First-principles data

Al3Zr (I4/mmm), Zr vacancy, D023 structure by PBEsol + dilute-defect thermodynamics (remark: not checked against measurements) → effective E_f of the defect in stoichiometric material at low T 1.58 eV